* full-Heusler MgPd2Sb, (110) surface plane, 11.4 Å thick: r2SCAN+SOC WF 4.3 eV
* CaSc2Pt3 (P4/mmm, No. 123), (101) surface plane, 12.4 Å thick: r2SCAN WF 3.5 eV
* HfZrNbS6 (P312, No. 149), sheet, 4-layer slab: rVV10 WF 5.6 eV
* CaRuCuSi2, (100) film, approx. thickness 8 Å, Sr instead of the outermost Ca: HSE12s WF 3.5 eV
* Cs4RhO4 (C2/m), (010) surface, 13.2 Å film: LDA (remark: doubtful) WF 3.4 eV
* Ag2In3Bi (Fmm2), (110) surface, 9.9 Å film: r2SCAN WF 4.0 eV
* Hf2TiSe4Te2, neutral Hf monovacancy (next to 3 Se and 3 Te) in a sheet, supercell size: 27 atoms: optB88-vdW (remark: doubtful) WF 5.6 eV
* Co4Pd3 (Immm, No. 71), (100) surface plane, 3.9 Å thick: PBEsol WF 4.6 eV
* SnSi8C (R3m), (11-20) surface, 7.5 Å film: LDA WF 5.0 eV
* Sc6In2O (Fm-3m), (111) surface, 20.5 Å film: r2SCAN WF 3.9 eV
* MgInBi (Pnma, No. 62), (010) surface plane, 10.0 Å thick: v2-sregTM WF 3.8 eV
* Mg2PdGa3 (P63/mmc, No. 194), (10-10) surface plane, 4.5 Å thick: r2SCAN+D3(BJ) (remark: doubtful) WF 3.9 eV